Calculations on a Ga atom (bonded to 4 N at 1.91 to 1.95 Å; 3.8 Å from the defect's centre; 1.0 Å into the GaN from the interface at the Ga face (0001) of GaN) at interstitial H (charge -1; 2.3 Å into the Al0.25Ga0.75N from the interface at the Ga face (0001) of GaN) in a stack of epitaxial Al0.25Ga0.75N constrained to the in-plane lattice of its GaN(0001) substrate with HSE06 ΔSCF (remark: atoms' shifts narrowly missed their lab check; one small model of the interface; the alloy is an ordered stand-in) yield a Ga 2p binding energy shift with respect to the same atom without the defect of -0.44 eV.
With PBEsol ΔSCF on r2SCAN geometries, we obtain for Rh on Ga's site in zinc-blende GaAs (space group F-43m) (charge +2, atom: Ga with 4 As at 2.44 to 2.52 Å, 4.0 Å from the defect) (remark: such values missed their lab check, which had only other elements; one k-point can split like atoms by about 0.3 eV) a Ga 2p core-level binding energy shift from the defect-free crystal of 0.30 eV.
With HSE06 ΔSCF on r2SCAN geometries, we obtain for a Ga atom (neighbours O at 1.82, 1.86 and 1.88 Å; H at 1.55 Å; nearest metal Ga at 3.14 Å; 1.55 Å from the defect) at an O vacancy holding one H (charge +1; as H on metal; the missing O was bonded to 3 Ga; nearest metals Ga at 1.8 Å, Ga at 2.3 Å, Ga at 3.1 Å, Zn at 3.1 Å and Ga at 3.5 Å) in amorphous Ga-Zn mixed oxide with a molar Ga-to-Zn ratio of 5:1 (remark: not checked against measurements; a learned potential made the glass; without the cell's charged background, about 0.2 eV higher per unit of positive charge) a gallium 2p core-level binding energy minus its mean value in the film without defects of 0.17 eV.
Calculations on a Ga atom (neighbours O at 1.89, 1.91, 1.91, 1.96 and 2.05 Å; nearest metal Ga at 2.86 Å; 2.16 Å from the defect) at an O vacancy (charge +2; the missing O was bonded to 4 Ga; nearest metals Ga at 2.1 Å, Ga at 2.2 Å, Ga at 2.3 Å, Ga at 2.5 Å and Ga at 3.4 Å) in Ga2O3 (amorphous) with LAK ΔSCF on r2SCAN geometries (remark: not checked against measurements; a learned potential made the glass; without the cell's charged background, about 0.2 eV higher per unit of positive charge) yield a gallium 2p core-level binding energy minus its mean value in the film without defects of 0.60 eV.
With HSE06 ΔSCF on r2SCAN geometries, we obtain for a Ga atom (with a share of the trapped electrons; neighbours O at 1.86, 1.87 and 1.92 Å; nearest metal Ga at 2.62 Å; 1.56 Å from the defect) at an O vacancy (charge 0; the missing O was bonded to 3 Ga and 1 Zn; nearest metals Ga at 1.6 Å, Ga at 1.7 Å, Ga at 2.1 Å, Zn at 2.4 Å and Ga at 3.1 Å) in amorphous Ga-Zn mixed oxide with a molar Ga-to-Zn ratio of 1:2 (remark: not checked against measurements; a learned potential made the glass) a gallium 2p core-level binding energy minus its mean value in the film without defects of -0.27 eV.
Calculations on a Ga atom (with a share of the trapped electrons; neighbours O at 1.91, 1.95 and 2.05 Å; nearest metal Zn at 2.39 Å; 2.9 Å from the defect) at interstitial H (charge -1; as a hydroxyl; nearest metals Ga at 2.4 Å, Ga at 2.6 Å, Ga at 2.9 Å, Zn at 3.0 Å and Ga at 3.1 Å) in amorphous Ga-Zn mixed oxide with a molar Ga-to-Zn ratio of 2:1 with LAK ΔSCF on r2SCAN geometries (remark: not checked against measurements; a learned potential made the glass; metals trap two of the electrons; without the cell's charged background, about 0.2 eV higher per unit of positive charge) yield a gallium 2p core-level binding energy minus its mean value in the film without defects of -0.53 eV.
With r2SCAN ΔSCF, we obtain for a Ga atom (neighbours O at 1.84, 1.87, 1.87 and 1.92 Å; nearest metal In at 3.17 Å; 2.46 Å from the defect) at interstitial H (charge +1; as a hydroxyl; nearest metals Zn at 2.4 Å, Ga at 2.5 Å, Zn at 2.5 Å, In at 2.9 Å and In at 3.1 Å) in amorphous oxide with a metal composition of In:Ga:Zn = 3:2:1 (remark: not checked against measurements; a learned potential made the glass; without the cell's charged background, about 0.2 eV higher per unit of positive charge) a gallium 2p core-level binding energy minus its mean value in the film without defects of 0.08 eV.
Calculations on a Ga atom (neighbours O at 1.79, 1.85, 1.86 and 1.96 Å; nearest metal Ga at 2.90 Å; 1.8 Å from the defect) at an O vacancy (charge +2; the missing O was bonded to 3 Ga; nearest metals Ga at 1.8 Å, Ga at 2.0 Å, Ga at 2.3 Å, Ga at 2.5 Å and Ga at 3.2 Å) in amorphous In-Ga mixed oxide with a molar In-to-Ga ratio of 1:5 with HSE06 ΔSCF on r2SCAN geometries (remark: not checked against measurements; a learned potential made the glass; includes a lasting rearrangement of the glass; without the cell's charged background, about 0.2 eV higher per unit of positive charge) yield a gallium 2p core-level binding energy minus its mean value in the film without defects of 0.51 eV.